Calculated properties

As measured, BeSe (F-43m) at ambient pressure has a band gap of 4.2 eV. According to HSE06, zincblende BeSe in F-43m, cubic (at 10 GPa) has a calculated band gap of 3.2 eV.